formula, system, method, remark, result
isolated In⁰–Au⁰ atom pair, "lowest electronic state found, head-on collision, by centre-of-mass energy", scalar-relativistic Hartree-Fock, not checked against measurements, distance of closest approach (at 1000 eV) 0.760 Å; distance of closest approach (at 3000 eV) 0.559 Å
isolated Ag⁰–W⁰ atom pair, "lowest electronic state found, head-on collision, by centre-of-mass energy", scalar-relativistic r2SCAN, "not checked against measurements; lacks spin-orbit coupling, which matters here", distance of closest approach (at 1 eV) 2.036 Å; distance of closest approach (at 3 eV) 1.914 Å; distance of closest approach (at 10 eV) 1.705 Å; distance of closest approach (at 30 eV) 1.470 Å; distance of closest approach (at 100 eV) 1.198 Å
an isolated pair of neutral Be and Tl atoms, "lowest electronic state found, head-on collision, by centre-of-mass energy", scalar-relativistic r2SCAN, "not checked against measurements; lacks spin-orbit coupling, which matters here", distance of closest approach (at 1 eV) 1.868 Å; distance of closest approach (at 3 eV) 1.669 Å; distance of closest approach (at 10 eV) 1.391 Å; distance of closest approach (at 30 eV) 1.119 Å; distance of closest approach (at 100 eV) 0.842 Å; distance of closest approach (at 300 eV) 0.615 Å
pair of neutral Ge atoms in vacuum, "lowest electronic state found, head-on collision, by centre-of-mass energy", scalar-relativistic PBE0, not checked against measurements, distance of closest approach (at 1000 eV) 0.581 Å; distance of closest approach (at 3000 eV) 0.4046 Å
isolated S⁰–Cr⁰ atom pair, "lowest electronic state found, head-on collision, by centre-of-mass energy", scalar-relativistic LDA, not checked against measurements, distance of closest approach (at 1 eV) 1.526 Å; distance of closest approach (at 3 eV) 1.468 Å; distance of closest approach (at 10 eV) 1.336 Å; distance of closest approach (at 30 eV) 1.147 Å; distance of closest approach (at 100 eV) 0.899 Å; distance of closest approach (at 300 eV) 0.690 Å
isolated O⁰–Te⁰ atom pair, "lowest electronic state found, head-on collision, by centre-of-mass energy", scalar-relativistic MP2, not checked against measurements, distance of closest approach (at 1000 eV) 0.4729 Å; distance of closest approach (at 3000 eV) 0.3053 Å
isolated P⁰–Ba⁰ atom pair, "lowest electronic state found, head-on collision, by centre-of-mass energy", scalar-relativistic CCSD(T), "not checked against measurements; less sure, as one determinant describes the pair poorly", distance of closest approach (at 10 eV) 1.697 Å
isolated Mn⁰–Ta⁰ atom pair, "lowest electronic state found, head-on collision, by centre-of-mass energy", scalar-relativistic ωB97M-V, "not checked against measurements; lacks spin-orbit coupling, which matters here", distance of closest approach (at 1 eV) 1.771 Å; distance of closest approach (at 3 eV) 1.603 Å; distance of closest approach (at 10 eV) 1.421 Å; distance of closest approach (at 30 eV) 1.247 Å; distance of closest approach (at 100 eV) 1.033 Å
an isolated pair of neutral Br and Ir atoms, "lowest electronic state found, head-on collision, by centre-of-mass energy", scalar-relativistic r2SCAN, "not checked against measurements; lacks spin-orbit coupling, which matters here", distance of closest approach (at 1 eV) 1.790 Å; distance of closest approach (at 3 eV) 1.724 Å; distance of closest approach (at 10 eV) 1.589 Å; distance of closest approach (at 30 eV) 1.403 Å; distance of closest approach (at 100 eV) 1.160 Å
isolated Na⁰–As⁰ atom pair, "lowest electronic state found, head-on collision, by centre-of-mass energy", scalar-relativistic PBE0, not checked against measurements, distance of closest approach (at 1 eV) 1.999 Å; distance of closest approach (at 3 eV) 1.805 Å; distance of closest approach (at 10 eV) 1.475 Å; distance of closest approach (at 30 eV) 1.161 Å; distance of closest approach (at 100 eV) 0.885 Å; distance of closest approach (at 300 eV) 0.671 Å
isolated Ne⁰–Tc⁰ atom pair, "lowest electronic state found, head-on collision, by centre-of-mass energy", scalar-relativistic LDA, not checked against measurements, distance of closest approach (at 1000 eV) 0.4753 Å; distance of closest approach (at 3000 eV) 0.3109 Å
isolated K⁰–Ti⁰ atom pair, "lowest electronic state found, head-on collision, by centre-of-mass energy", scalar-relativistic MP2, "not checked against measurements; less sure, as one determinant describes the pair poorly", distance of closest approach (at 1 eV) 2.408 Å; distance of closest approach (at 3 eV) 1.942 Å; distance of closest approach (at 1000 eV) 0.4794 Å
an isolated pair of neutral Br and Au atoms, "lowest electronic state found, head-on collision, by centre-of-mass energy", scalar-relativistic r2SCAN, not checked against measurements, distance of closest approach (at 1000 eV) 0.699 Å; distance of closest approach (at 3000 eV) 0.513 Å
isolated S⁰–Xe⁰ atom pair, "lowest electronic state found, head-on collision, by centre-of-mass energy", scalar-relativistic CCSD(T), not checked against measurements, distance of closest approach (at 1000 eV) 0.587 Å
isolated Be⁰–Ru⁰ atom pair, "lowest electronic state found, head-on collision, by centre-of-mass energy", scalar-relativistic LDA, not checked against measurements, distance of closest approach (at 1 eV) 1.394 Å; distance of closest approach (at 3 eV) 1.326 Å; distance of closest approach (at 10 eV) 1.165 Å; distance of closest approach (at 30 eV) 0.968 Å; distance of closest approach (at 100 eV) 0.745 Å; distance of closest approach (at 300 eV) 0.540 Å
isolated O⁰–Rh⁰ atom pair, "lowest electronic state found, head-on collision, by centre-of-mass energy", scalar-relativistic PBE0, not checked against measurements, distance of closest approach (at 1000 eV) 0.4462 Å; distance of closest approach (at 3000 eV) 0.2908 Å
isolated Nb⁰–W⁰ atom pair, "lowest electronic state found, head-on collision, by centre-of-mass energy", scalar-relativistic MP2, "not checked against measurements; lacks spin-orbit coupling, which matters here; far from CCSD(T), as second order isn't enough", distance of closest approach (at 1 eV) 1.568 Å; distance of closest approach (at 3 eV) 1.541 Å; distance of closest approach (at 10 eV) 1.469 Å; distance of closest approach (at 30 eV) 1.341 Å
isolated As⁰–Ir⁰ atom pair, "lowest electronic state found, head-on collision, by centre-of-mass energy", scalar-relativistic LDA, "not checked against measurements; lacks spin-orbit coupling, which matters here", distance of closest approach (at 1 eV) 1.648 Å; distance of closest approach (at 3 eV) 1.608 Å; distance of closest approach (at 10 eV) 1.510 Å; distance of closest approach (at 30 eV) 1.356 Å; distance of closest approach (at 100 eV) 1.135 Å; distance of closest approach (at 300 eV) 0.908 Å
an isolated pair of neutral O and La atoms, "lowest electronic state found, head-on collision, by centre-of-mass energy", scalar-relativistic PBE0, not checked against measurements; the basis may hold a barely bound electron too tightly, distance of closest approach (at 3000 eV) 0.3123 Å
an isolated pair of neutral Li and Mn atoms, "lowest electronic state found, head-on collision, by centre-of-mass energy", scalar-relativistic CCSD(T), not checked against measurements, distance of closest approach (at 1 eV) 2.029 Å; distance of closest approach (at 10 eV) 1.141 Å; distance of closest approach (at 30 eV) 0.864 Å; distance of closest approach (at 100 eV) 0.618 Å; distance of closest approach (at 300 eV) 0.4176 Å; distance of closest approach (at 1000 eV) 0.2585 Å
isolated Sr⁰–In⁰ atom pair, "lowest electronic state found, head-on collision, by centre-of-mass energy", scalar-relativistic Hartree-Fock, not checked against measurements, distance of closest approach (at 1 eV) 2.608 Å; distance of closest approach (at 3 eV) 2.297 Å; distance of closest approach (at 10 eV) 1.908 Å; distance of closest approach (at 30 eV) 1.557 Å; distance of closest approach (at 100 eV) 1.208 Å; distance of closest approach (at 300 eV) 0.936 Å
an isolated pair of neutral Zn and Ir atoms, "lowest electronic state found, head-on collision, by centre-of-mass energy", scalar-relativistic r2SCAN, not checked against measurements, distance of closest approach (at 300 eV) 0.881 Å; distance of closest approach (at 1000 eV) 0.660 Å; distance of closest approach (at 3000 eV) 0.4872 Å
an isolated pair of neutral H and Lu atoms, "lowest electronic state found, head-on collision, by centre-of-mass energy", scalar-relativistic ωB97M-V, not checked against measurements, distance of closest approach (at 1000 eV) 0.2205 Å; distance of closest approach (at 3000 eV) 0.1266 Å
isolated Ar⁰–Co⁰ atom pair, "lowest electronic state found, head-on collision, by centre-of-mass energy", scalar-relativistic CCSD(T), "not checked against measurements; less sure, as one determinant describes the pair poorly", distance of closest approach (at 3 eV) 1.777 Å; distance of closest approach (at 10 eV) 1.455 Å; distance of closest approach (at 3000 eV) 0.3271 Å
isolated Fe⁰–Pt⁰ atom pair, "lowest electronic state found, head-on collision, by centre-of-mass energy", scalar-relativistic Hartree-Fock, not checked against measurements, distance of closest approach (at 300 eV) 0.862 Å; distance of closest approach (at 1000 eV) 0.649 Å; distance of closest approach (at 3000 eV) 0.4717 Å
isolated Sc⁰–Y⁰ atom pair, "lowest electronic state found, head-on collision, by centre-of-mass energy", scalar-relativistic ωB97M-V, not checked against measurements, distance of closest approach (at 1000 eV) 0.565 Å; distance of closest approach (at 3000 eV) 0.3879 Å
isolated O⁰–Co⁰ atom pair, "lowest electronic state found, head-on collision, by centre-of-mass energy", scalar-relativistic LDA, not checked against measurements, distance of closest approach (at 1000 eV) 0.3785 Å; distance of closest approach (at 3000 eV) 0.236 Å
isolated Mo⁰–Xe⁰ atom pair, "lowest electronic state found, head-on collision, by centre-of-mass energy", scalar-relativistic CCSD(T), "not checked against measurements; less sure, as one determinant describes the pair poorly", distance of closest approach (at 3 eV) 2.227 Å
isolated Tl⁰–Bi⁰ atom pair, "lowest electronic state found, head-on collision, by centre-of-mass energy", scalar-relativistic ωB97M-V, "not checked against measurements; lacks spin-orbit coupling, which matters here", distance of closest approach (at 1 eV) 2.258 Å; distance of closest approach (at 3 eV) 2.111 Å; distance of closest approach (at 10 eV) 1.869 Å; distance of closest approach (at 30 eV) 1.621 Å; distance of closest approach (at 100 eV) 1.339 Å
isolated Co⁰–Au⁰ atom pair, "lowest electronic state found, head-on collision, by centre-of-mass energy", scalar-relativistic r2SCAN, not checked against measurements, distance of closest approach (at 300 eV) 0.872 Å; distance of closest approach (at 1000 eV) 0.654 Å; distance of closest approach (at 3000 eV) 0.4783 Å
isolated B⁰–Si⁰ atom pair, "lowest electronic state found, head-on collision, by centre-of-mass energy", scalar-relativistic Hartree-Fock, not checked against measurements, distance of closest approach (at 1000 eV) 0.269 Å; distance of closest approach (at 3000 eV) 0.1448 Å
an isolated pair of neutral P and Ag atoms, "lowest electronic state found, head-on collision, by centre-of-mass energy", scalar-relativistic ωB97M-V, not checked against measurements, distance of closest approach (at 1000 eV) 0.546 Å; distance of closest approach (at 3000 eV) 0.3722 Å